Calculated properties

amorphous Ga-Zn mixed oxide with a molar Ga-to-Zn ratio of 5:1, O atom (neighbours Ga at 1.80 Å (which has 4 O), Ga at 1.84 Å (3 O); 2.34 Å from the defect) at an O vacancy (charge 0; the missing O was bonded to 3 Ga; nearest metals Ga at 1.2 Å, Ga at 1.7 Å, Ga at 2.6 Å, Ga at 3.1 Å and Ga at 3.1 Å) / r2SCAN (remark: not checked against measurements; a learned potential made the glass; includes a lasting rearrangement of the glass; with the core hole its sign may differ) / O 1s binding energy shift without final-state effects, relative to the O average in the defect-free film: -0.55 eV / initial-state O 1s core-level binding energy shift relative to the same atom in the defect-free structure: -0.62 eV
amorphous Ga-Zn mixed oxide with a molar Ga-to-Zn ratio of 1:1, O atom (bonded to 1 Ga and 2 Zn; 3.44 Å from the defect) at interstitial H (charge -1; as H on metal; nearest metals Zn at 1.6 Å, Zn at 1.6 Å, Ga at 2.7 Å, Ga at 3.0 Å and Ga at 3.4 Å) / r2SCAN (remark: not checked against measurements; a learned potential made the glass; usually not the lowest form at this charge; includes a lasting rearrangement of the glass; without the cell's charged background, about 0.2 eV higher per unit of positive charge; with the core hole its sign may differ) / O 1s binding energy shift without final-state effects, relative to the O average in the defect-free film: -0.21 eV / initial-state O 1s core-level binding energy shift relative to the same atom in the defect-free structure: 0.07 eV
amorphous In-Ga-Zn-O (In:Ga:Zn = 3:1:1), O atom (bonded to 3 In; 2.97 Å from the defect) at an O vacancy holding one H (charge +1; as H on metal; the missing O was bonded to 1 In and 2 Ga; nearest metals Ga at 1.9 Å, Ga at 2.2 Å, In at 2.8 Å, In at 3.4 Å and In at 3.5 Å) / r2SCAN (remark: not checked against measurements; a learned potential made the glass; without the cell's charged background, about 0.2 eV higher per unit of positive charge; with the core hole its sign may differ) / O 1s binding energy shift without final-state effects, relative to the O average in the defect-free film: -0.63 eV / initial-state O 1s core-level binding energy shift relative to the same atom in the defect-free structure: 0.04 eV
amorphous In-Ga-Zn-O (In:Ga:Zn = 2:1:1), O atom (bonded to 1 In, 1 Ga and 1 Zn; 3.79 Å from the defect) at an O vacancy (charge +2; the missing O was bonded to 3 In and 1 Zn; nearest metals In at 2.2 Å, In at 2.4 Å, In at 2.4 Å, Zn at 2.9 Å and Ga at 3.5 Å) / r2SCAN (remark: not checked against measurements; a learned potential made the glass; includes a lasting rearrangement of the glass; without the cell's charged background, about 0.2 eV higher per unit of positive charge; with the core hole its sign may differ) / O 1s binding energy shift without final-state effects, relative to the O average in the defect-free film: -0.41 eV / initial-state O 1s core-level binding energy shift relative to the same atom in the defect-free structure: 0.08 eV
amorphous Ga-Zn mixed oxide with a molar Ga-to-Zn ratio of 1:2, O atom (bonded to 1 Ga and 3 Zn; 2.85 Å from the defect) at an O vacancy holding one H (charge +1; as H on metal; the missing O was bonded to 1 Ga and 3 Zn; nearest metals Ga at 1.8 Å, Zn at 2.0 Å, Zn at 2.3 Å, Zn at 3.1 Å and Ga at 3.4 Å) / r2SCAN (remark: not checked against measurements; a learned potential made the glass; includes a lasting rearrangement of the glass; without the cell's charged background, about 0.2 eV higher per unit of positive charge; with the core hole its sign may differ) / O 1s binding energy shift without final-state effects, relative to the O average in the defect-free film: 0.33 eV / initial-state O 1s core-level binding energy shift relative to the same atom in the defect-free structure: -0.11 eV
amorphous In-Ga-Zn-O (In:Ga:Zn = 10:1:1), O atom (bonded to 4 In; 3.62 Å from the defect) at an O vacancy holding one H (charge +1; as H on metal; the missing O was bonded to 3 In and 1 Ga; nearest metals Ga at 1.9 Å, In at 2.3 Å, In at 2.5 Å, In at 2.8 Å and In at 3.5 Å) / r2SCAN (remark: not checked against measurements; a learned potential made the glass; without the cell's charged background, about 0.2 eV higher per unit of positive charge; with the core hole its sign may differ) / O 1s binding energy shift without final-state effects, relative to the O average in the defect-free film: 0.39 eV / initial-state O 1s core-level binding energy shift relative to the same atom in the defect-free structure: 0.07 eV
amorphous In-Ga-Zn-O (In:Ga:Zn = 2:1:3), O atom (bonded to 1 In, 1 Ga and 2 Zn; 3.22 Å from the defect) at interstitial H (charge +1; as a hydroxyl; nearest metals Zn at 2.4 Å, Zn at 2.5 Å, In at 2.5 Å, Ga at 2.7 Å and In at 2.7 Å) / r2SCAN (remark: not checked against measurements; a learned potential made the glass; includes a lasting rearrangement of the glass; without the cell's charged background, about 0.2 eV higher per unit of positive charge; with the core hole its sign may differ) / O 1s binding energy shift without final-state effects, relative to the O average in the defect-free film: 0.21 eV / initial-state O 1s core-level binding energy shift relative to the same atom in the defect-free structure: 0.01 eV
amorphous In-Ga-Zn-O (In:Ga:Zn = 2:3:1), O atom (bonded to 1 Ga and 2 Zn; 2.44 Å from the defect) at interstitial H (charge -1; as a hydroxyl; nearest metals Zn at 2.4 Å, Zn at 2.5 Å, In at 2.6 Å, Ga at 2.9 Å and Ga at 3.3 Å) / r2SCAN (remark: not checked against measurements; a learned potential made the glass; metals trap two of the electrons, and in HSE06 such forms are almost never as stable as charge +1; includes a lasting rearrangement of the glass; without the cell's charged background, about 0.2 eV higher per unit of positive charge; with the core hole its sign may differ) / O 1s binding energy shift without final-state effects, relative to the O average in the defect-free film: -0.88 eV / initial-state O 1s core-level binding energy shift relative to the same atom in the defect-free structure: -0.40 eV